MgIn₂Sn₂Sb₂ (space group R3̄m), (101̄4) surface / r2SCAN meta-GGA / vacuum work function: 4.56 eV
FeRh₃Bi₁₂ (space group R3̄), (112̄0) surface, spin polarization neglected / DFT-LDA / vacuum work function: 4.34 eV